When neutral Ta on the Ti site in Ti2TaSi6 (C222, #21) (calculated in a cell of 36 atoms) is calculated with SOGGA, the electronic DOS in a window of about ±0.4 eV centered on the Fermi energy is 0.292 states/eV per atom.
We ran HISS on a neutral Zr-on-Ti antisite in Zr2TiMoC4 (C2/m) (32-atom cell) and found that its electronic DOS in a window of about ±0.4 eV centered on the Fermi energy is 0.252 states/eV per atom.
We ran PBEsol on N-site P (next to 6 Ta) in Ta2WMoN4 (P3m1, #156) (1 of 16 replaced) and found that its electronic DOS in a window of about ±0.4 eV centered on the Fermi energy is 0.308 states/eV per atom.
When Ta3NbCo8 (P-4m2, #115) is calculated with r2SCAN+rVV10, the electronic DOS in a window of about ±0.4 eV centered on the Fermi energy is 0.999 states/eV per atom, the degree of spin polarisation around EF is 3.54 % and the maximum atom-resolved spin moment is 1.516 μ_B.
When Ta2NbMoSe8 (P-6m2, #187) is calculated with rVV10, the electronic DOS in a window of about ±0.4 eV centered on the Fermi energy is 0.569 states/eV per atom.
When V5Mn6Ga (C2/m, #12) is calculated with PBEsol (remark: doubtful: it relaxed to a cell whose proportions differ from the given one's by over 8%), the electronic DOS in a window of about ±0.4 eV centered on the Fermi energy is 0.641 states/eV per atom, the degree of spin polarisation around EF is -31.78 % and the maximum atom-resolved spin moment is 0.661 μ_B.
When Yb9Si13Ge2 (Cm) (middle pair) is calculated with r2SCAN-L (remark: doubtful), the electronic DOS in a window of about ±0.4 eV centered on the Fermi energy is 0.371 states/eV per atom.
When Cd2Sn2Se3Te (P4mm, #99) is calculated with LDA, the electronic DOS in a window of about ±0.4 eV centered on the Fermi energy is 0.206 states/eV per atom.
When La-site Y in La2PdCu3As4 (P-4m2, #115) (1 of 8 replaced) is calculated with HISS, the electronic DOS in a window of about ±0.4 eV centered on the Fermi energy is 0.206 states/eV per atom.
We ran PBEsol on Cl substituting for C in Ni6In2C (P4/mmm) (1 in 4) and found that its electronic DOS in a window of about ±0.4 eV centered on the Fermi energy is 0.752 states/eV per atom.
When P-site Se (site 3 of 3) in La2Ni4GeP3 (Cmm2, #35) (1 of 9 replaced) is calculated with LDA, the electronic DOS in a window of about ±0.4 eV centered on the Fermi energy is 0.579 states/eV per atom.
We ran PBEsol on As substituting for Co in MnCo2Ge (Fm-3m) (12.5% As) and found that its electronic DOS in a window of about ±0.4 eV centered on the Fermi energy is 0.556 states/eV per atom, its degree of spin polarisation around EF is -3.78 %, its net spin magnetisation per cell is 20 μ_B and its maximum atom-resolved spin moment is 3.083 μ_B.
We ran PBEsol on Mn2FePdCo2 (P4mm, #99) and found that its electronic DOS in a window of about ±0.4 eV centered on the Fermi energy is 0.893 states/eV per atom, its degree of spin polarisation around EF is 5.94 % and its maximum atom-resolved spin moment is 3.367 μ_B.
We ran LDA on Sr2MoWO6 (C2/m, #12) and found that its electronic DOS in a window of about ±0.4 eV centered on the Fermi energy is 0.345 states/eV per atom.
When Ti-site vanadium (next to 1 Ga, 12 Mn and 3 Ti) in Ti3Mn8Ga (P3m1, #156) (1 of 9 replaced) is calculated with HSE06 (remark: doubtful: the cells may differ in a second way, such as a distortion that only some of them made, so their differences needn't come from the stated change), the electronic DOS in a window of about ±0.4 eV centered on the Fermi energy is 0.531 states/eV per atom.
When Mn substituting for Al in γ′-Ni3Al (Pm-3m) (1 in 8) is calculated with PBEsol, the electronic DOS in a window of about ±0.4 eV centered on the Fermi energy is 1.000 states/eV per atom, the degree of spin polarisation around EF is -9.95 %, the net spin magnetisation per cell is 7.845 μ_B and the maximum atom-resolved spin moment is 2.640 μ_B.
We ran r²SCAN on WNbV2C3 (Cm, #8) and found that its electronic DOS in a window of about ±0.4 eV centered on the Fermi energy is 0.516 states/eV per atom.
We ran mBEEF on Tl3In5Te4 (P3m1, #156) and found that its electronic DOS in a window of about ±0.4 eV centered on the Fermi energy is 0.175 states/eV per atom.
When ScPt5Sb (P4/mmm, #123) is calculated with HSE06 (remark: doubtful: the average over energy may be far from the value at the Fermi level itself, and can even change the other way), the electronic DOS in a window of about ±0.4 eV centered on the Fermi energy is 0.138 states/eV per atom.
We ran PBEsol on a neutral Ta vacancy (site 2 of 2) in HfTa3C4 (I4/mmm) (32-atom cell) and found that its electronic DOS in a window of about ±0.4 eV centered on the Fermi energy is 0.256 states/eV per atom.
When CaY2Au2CuIn3 (Cm, #8) is calculated with PBEsol, the electronic DOS in a window of about ±0.4 eV centered on the Fermi energy is 0.470 states/eV per atom.
We ran PBEsol on HfTa2MoC3 (Cm, #8) and found that its electronic DOS in a window of about ±0.4 eV centered on the Fermi energy is 0.316 states/eV per atom.
We ran r2SCAN+rVV10 on Pt-site Ni in PtAuAgZn (P4mm, #99) (1 of 8 replaced) and found that its electronic DOS in a window of about ±0.4 eV centered on the Fermi energy is 0.285 states/eV per atom.
We ran HSE06 on Zn substituting for Ga in MgLa2Ga2 (P4/mbm) (1 in 12) and found that its electronic DOS in a window of about ±0.4 eV centered on the Fermi energy is 0.856 states/eV per atom.